Calculated properties

CCSD(T)//PBE0-D3(BJ) run on gas-phase reaction Pt(PF3)3 → Pt(PF3)2 + PF3 (remark: not checked against measurements) finished: bond dissociation energy at 298 K (as an enthalpy) = 117.2 kJ/mol
r2SCAN-D4//ωB97X-D3(BJ) run on ion-pair production in the gas phase (e + WCl₅(NCO) → WCl₅⁺ + NCO⁻ + e) (remark: not checked against measurements) finished: 0 K thermochemical threshold energy = 7.88 eV
PBEsol with a finer k-mesh on r2SCAN+rVV10 geometries run on a shorted capacitor of wurtzite Al0.67Sc0.33N (0001) between N-ended HfN(111) electrodes, 8 cation planes thick, ordered alloy with zigzag chains of the rarer cation, rock-salt HfN strained to fit the film, abrupt single-domain model (remark: the same calculation in r2SCAN+rVV10 missed its lab check; an electrode reconstructed; includes any change in the interface's bonding) finished: change in electron Schottky barrier height on polarization reversal (P away from minus toward the electrode) = 0.72 eV
transition-state theory on rev-vdW-DF2//r2SCAN+rVV10 run on NiCl2(10-14), ligand transfer Cl* + HCOOH → HCOO* + HCl, which hands HCOO to a top Ni atom (originally bonded to 5 Cl), 1.44 nm² cell (remark: r2SCAN+rVV10 missed its lab check on barriers; a lower path may exist; the products lie above the transition state) finished: log10 of the reaction rate per free site (s⁻¹) from the gas at 1 Torr and 150 °C = -2.6, log10 of the reaction rate per free site (s⁻¹) from the gas at 1 Torr and 250 °C = -1.9, log10 of the reaction rate per free site (s⁻¹) from the gas at 1 Torr and 350 °C = -1.4, log10 of the unimolecular rate constant in s⁻¹ at 150 °C, adsorbed state to transition state = 0.2, log10 of the unimolecular rate constant in s⁻¹ at 250 °C, adsorbed state to transition state = 2.6, log10 of the unimolecular rate constant in s⁻¹ at 350 °C, adsorbed state to transition state = 4.2
HSE06 ΔSCF on r2SCAN+rVV10 geometries run on OH-terminated α-cristobalite SiO₂(101) bearing 4.9 single Si–OH groups per square nanometer, C atom (in C9H17HfN2O3; bonded to H and 2 C; C-C 1.34 to 1.49 Å) of the adsorbed product of the step O-Hf(C5H5)(NMe2)2* + O3 → O-Hf(NMe2)2(C5H5O3)* (earlier: HfCp(NMe2)3 binds at O-H and loses NMe2 as HNMe2), areal coverage of 0.61 per square nanometer (remark: its lab check passed, but had no case like this; the product may have lower forms) finished: carbon 1s ionisation energy referred to the adsorbate-free surface's vacuum level after calibration against a single measured line = 289.38 eV
ωB97M-V/SMD//B3LYP-D4 run on Si–Si bond rupture in aqueous medium with NH₂O⁻ as the etching species (silicon represented by the cluster Si(SiH₃)₂(OH)–SiH₃), associative attack at 1 molar etchant, with 3 more water molecules included explicitly (remark: this method missed its lab check) finished: G(reactant complex) − G(separated reactants) at 25 °C = -23.0 kJ/mol, Gibbs free energy of the first transition state (Si-O bond formation and H transfer) relative to the separated reactants at 25 °C = 11.0 kJ/mol, relative Gibbs energy of intermediate 1 (adduct, 25 °C, separated reactants = 0) = -8.8 kJ/mol, free energy of the second transition state (Si–Si bond breaking) with respect to the isolated reactants at 25 °C = 13.3 kJ/mol, ΔG(separated reactants → Int2) at 25 °C, with the bond cleaved and a new substituent on the central atom = -0.4 kJ/mol, relative Gibbs energy of the third transition state (hydrogen transfer, 25 °C, separated reactants = 0) = 2.7 kJ/mol
r2SCAN run on gallium zinc oxide (amorphous, 1 Ga per 1 Zn), Ga atom (neighbours O at 1.87, 1.91, 1.93, 2.06 and 2.11 Å; nearest metal Zn at 2.91 Å; 2.4 Å from the defect) at an O vacancy holding one H (charge 0; as H on metal; the missing O was bonded to 2 Ga and 2 Zn; nearest metals Zn at 1.9 Å, Zn at 2.0 Å, Ga at 2.4 Å, Ga at 2.4 Å and Zn at 3.1 Å) (remark: not checked against measurements; a learned potential made the glass; this method's Ga and In couplings were 30 to 70% too small in two measured radicals; the isotropic part lacks core polarization; this form is never the stable one in HSE06) finished: isotropic component of the ⁶⁹Ga hyperfine coupling tensor = 63.9 MHz, smallest-magnitude principal component of the ⁶⁹Ga HFC tensor = 58.9 MHz, principal ⁶⁹Ga HFCC (middle in magnitude) = 60.2 MHz, ⁶⁹Ga hyperfine tensor eigenvalue of greatest magnitude = 72.5 MHz
r2SCAN+rVV10 run on NH₂/NH-terminated β-Si₃N₄(0001) (6.0 NH₂/nm², 6.0 NH/nm²), etch step (*N)2(*NH)SnF + HF(g) → (*N)2SnF2···*NH2 (HF adding across the Sn-N back bond (to *NH); Sn in place of the reacting Si atom), simulation box with 1.50 nm² in-plane area (remark: the saddle may be that of another motion; charges from the smooth valence density) finished: Σq_Bader (gas-derived atoms, TS) = -0.11 e
ωB97M-V//ωB97X-D3(BJ) run on the gas-phase dissociative ionization e⁻ + ZnEt2(NMe3) → ZnEt(NMe3) + C2H5⁺ + 2 e⁻ (remark: not checked against measurements) finished: 0 K thermochemical threshold energy = 10.91 eV
r2SCAN run on wurtzite AlN alloyed with Ca and Si at 8.33% and 8.33% of the cation sites, respectively, (0001) film, -2% epitaxial strain, one Al₄₀Ca₄Si₄N₄₈ SQS supercell, single-domain state (remark: the same calculation in r2SCAN+rVV10 missed its lab check) finished: effective d33 of a film clamped by its substrate, along the film normal = 2.84 pm/V
ωB97M-V//ωB97X-D3(BJ) run on dissociative electron attachment to gas-phase WS producing W⁻ and S (remark: not checked against measurements; includes a large, rough spin-orbit shift; a ground state's spin is unsure) finished: 0 K thermochemical threshold energy = 4.04 eV
harmonic transition-state theory on optB88-vdW//rev-vdW-DF2 run on the reaction CH2NH* → CH2N* + H* on Si-terminated TiSi(210) (axes b < c < a) (remark: the same calculation in rev-vdW-DF2 missed its lab check on barriers) finished: log10(k_f/s⁻¹) at 200 °C = 6.6, log10(k_f/s⁻¹) at 300 °C = 7.8, log10(k_f/s⁻¹) at 400 °C = 8.7, log10 of the reverse rate constant in s⁻¹ at 300 °C, per site at unit coverages = 3.1, log10 γ at 300 °C, γ = reaction probability per gas-surface collision = 0.0
scalar-relativistic r2SCAN run on an isolated pair of neutral Ag and Os atoms, lowest electronic state found finished: ΔE from the lowest to the next-lowest electronic configuration found at R = 1.8 Å = 0.07 eV, ΔE from the lowest to the next-lowest electronic configuration found at R = 2 Å = 0.11 eV, ΔE from the lowest to the next-lowest electronic configuration found at R = 2.2 Å = 0.02 eV, ΔE from the lowest to the next-lowest electronic configuration found at R = 2.4 Å = 0.01 eV
r2SCAN+rVV10 run on WF6 adsorbed on bare Si0.5Ge0.5(100), with buckled dimers (p(2×2)), coverage 0.82 per nm², intact (remark: the gap nearly closes, so it's sensitive to the cell and method; one random arrangement of the alloy; at best metastable, as a reacted form is lower in r2SCAN+rVV10) finished: length of the shortest adsorbate-to-surface F-Ge bond = 2.03 Å, length of the shortest adsorbate-to-surface F-Si bond = 1.77 Å, largest Δr(W–F) upon adsorption = 0.296 Å
ωB97X-D3(BJ) run on gaseous SiCl3NHN(CH3)2 finished: electric dipole magnitude = 3.40 D
RPBE//r2SCAN+rVV10 run on clean (110) surface of tungsten, inhibitor layer of C6H6 (bound by C6H6 → C6H5* + ½ H2), 1.48 nm² of surface per supercell (remark: r2SCAN+rVV10 missed its lab check on layers' densities and losses) finished: saturation coverage, until sites run out or further molecules gain over 2.0 eV less than the first = 2.7 molecules per nm²
a collision-limit estimate on r2SCAN-D4//PBE0-D3(BJ) with Lindemann falloff run on the gas-phase reaction cyclo[C(CH(CH3)2)CH2CH2CH(CH3)CH2CH] → cyclo[C(CHCH3)CH2CH2CH(CH3)CH2CH] + CH3 (remark: not checked against measurements) finished: upper bound on the rate constant as log10(k/s⁻¹), 300 °C, 100 Pa N₂ = -4.9
B2GP-PLYP-D3(BJ)//ωB97X-D3(BJ) run on electron-attachment-induced cleavage of vapor-phase BF₂I into neutral BFI and the atomic fluorine anion (remark: not checked against measurements) finished: 0 K thermochemical threshold energy = 3.69 eV
HSE06 on r2SCAN geometries run on indium gallium oxide (amorphous, 1 In per 5 Ga), Ga atom (bonded to 4 O at 1.79 to 1.90 Å), quenched, defect-free, sample ID 1 (remark: such values missed their lab check; a learned potential made the glass) finished: ⁷¹Ga quadrupole coupling constant (C_Q) = -24.0 MHz
r2SCAN run on amorphous In-Ga-Zn oxide (In:Ga:Zn = 1:2:1), O atom (bonded to 2 In and 2 Ga; 3.11 Å from the defect) at an O vacancy (charge 0; the missing O was bonded to 3 Ga; nearest metals Ga at 1.6 Å, Ga at 1.6 Å, Ga at 2.4 Å, Ga at 3.2 Å and Zn at 3.4 Å) (remark: such values missed their lab check; a learned potential made the glass) finished: NQCC C_Q for ¹⁷O = -3.41 MHz, asymmetry η_Q of the quadrupole coupling tensor = 0.31
HSE06 on r2SCAN geometries run on amorphous In-Ga oxide (In:Ga = 1:2), In atom (neighbours O at 2.09, 2.12, 2.19, 2.20, 2.33 and 2.38 Å; nearest metal Ga at 3.26 Å; 6.25 Å from the defect) at an O vacancy holding one H (charge 0; as H on metal; the missing O was bonded to 1 In and 2 Ga; nearest metals Ga at 1.6 Å, Ga at 1.7 Å, In at 2.9 Å, Ga at 3.1 Å and Ga at 3.2 Å) (remark: a learned potential made the glass; this form is never the stable one in HSE06) finished: atomic s spin population ρ_s in the PAW sphere = 0.002 electrons, atomic p spin population (PAW sphere) = 0.002 electrons, d-projected spin population within the atomic PAW sphere = 0.001 electrons
a mean-field microkinetic model on rev-vdW-DF2 (worse than guessing on published processes) run on thermal ALD of Al3Sc on Al/Sc-terminated Al3Sc(111) from Sc(N(CH3)2)3, then Al(CH3)2Cl, then H2, doses: 10 Pa for 2 s then 100 Pa for 10 s then 100 Pa for 10 s, with 5 s purges (remark: this model missed its lab check; growth from the precursor alone may be false; the model has no sink for the precursor's carbon, so any that stays limits growth; saturation is unsure, as dense layers rebuild the surface; no growth of Al3Sc, with solid C favoured; that may be false, as this functional puts deposition too far uphill; not yet steady) finished: net Al growth per cycle at 200 °C = -0.013 atoms/nm², net Sc growth per cycle at 200 °C = 0.00 atoms/nm²
r2SCAN+rVV10 run on bare Si(100), with buckled dimers (p(2×2)), C atom (bonded to 3 H and N) of intact adsorbed MeNH2, coverage 0.85 per nm² finished: bonded C–H distance = 1.09 Å, bonded C–N distance = 1.49 Å, vertical position with respect to the top non-H surface atom prior to adsorption = 1.4 Å
unimolecular rate theory on r2SCAN-D4//PBE0-D3(BJ) run on gaseous SiH3Br, 10 Pa in 100 Pa of N2 (remark: the same calculation in ωB97M-V missed its lab check on main-group rates) finished: log10(total rate constant/s⁻¹) for single-step unimolecular thermal decomposition at 100 °C = -20.8, log10(total rate constant/s⁻¹) for single-step unimolecular thermal decomposition at 200 °C = -13.8, log10(total rate constant/s⁻¹) for single-step unimolecular thermal decomposition at 300 °C = -9.3, log10(total rate constant/s⁻¹) for single-step unimolecular thermal decomposition at 400 °C = -6.2, T at which k_uni,tot = 0.01 s⁻¹ (one-step decomposition) = 615 °C